Calculations on SbNS (P21/c) with optB88-vdW yield a formation enthalpy of -0.2 eV per atom.
Calculations on CaMg2SeS2 (Immm) with r2SCAN meta-GGA (remark: doubtful) yield an electron effective mass m* of 0.46 m₀.
Calculations on AlGaScN3 (No. 44) (under 7.5 GPa pressure) with evGW@r2SCAN yield a theoretical smallest valence-to-conduction band gap at the same k-point of 4.061 eV.
With HSE06 hybrid DFT, we obtain for BeCd2MgSSe3 (No. 6) a mass per unit volume of 4.522 g cm⁻³, an avg. NN distance rNN of 2.415 angstrom, a lattice parameter a of 7.117 angstrom, a unit-cell parameter b of 4.045 angstrom, a lattice parameter c of 7.131 angstrom and an angle between the a and c axes of the conventional cell of 109.4 deg.
Calculations on Al3Ga2As3Sb2 (No. 44) ((001) biaxial strain, ε∥ = +3%, ε⊥ = 0) with HSE06 hybrid DFT yield a frequency of the lowest Γ-point optical mode (negative values denote imaginary frequencies) of 57.85 cm-1.
Calculations on Ni4HgCa (No. 216) with OFR2 yield a density of electronic states g(E) within roughly 0.2 eV on either side of the Fermi level of 1.180 states/eV per atom, a spin polarisation of the electronic states near the Fermi level of -8.95 % and a maximum local spin moment of 0.077 Bohr magnetons.
Calculations on ScInN2 (I41/amd) with DFT (PBEsol) yield a static dielectric constant ε0 of 46.
With HSE06 hybrid DFT, we obtain for AlGaN2 (No. 166) (under 4.5 GPa pressure) a theoretical bandgap of 3.9 eV.